Calculated properties

[DFT (r2SCAN)] B at the symmetric Σ9 (221)[1-10] tilt GB in Rh (fcc), interstitial impurity, 4.62 impurity atoms per nm²: minimum B-Rh distance = 2.10 Å, Bader charge of the B solute = 0.21 e, solute-induced expansion normal to the boundary (relative to the clean boundary) = 0.17 Å
[DFT (r2SCAN)] RhSi in Pnma, no. 62, migration of the boron interstitial, highest saddle point on the [100] migration path, B adjacent to 2 Rh and 2 Si: minimum B-Rh distance = 1.94 Å, minimum B-Si distance = 1.97 Å, shortest distance from B to any Si site of the undistorted host lattice = 1.58 Å, B jump distance = 2.37 Å